Calculations on a neutral P atom on N's site in clean InN(10-10) (1.61 nm² cell) with rev-vdW-DF2//r2SCAN+rVV10 (remark: r2SCAN+rVV10 missed its lab check) yield an E_seg (layer 6 → top layer), negative if favorable of -1.55 eV, a segregation energy, 6th atomic layer → 2nd atomic layer (negative = favourable) of -0.27 eV, a segregation energy from the 6th to the 3rd atomic layer, negative if favorable of -0.24 eV and an E(layer 4) − E(layer 6) of -0.03 eV.